Calculated properties

Within LDA, triclinic MgHgGe₂As₃P (P1) (remark: doubtful: it includes the strain energy of another functional's geometry) is found to have a formation energy of -0.1 eV/atom.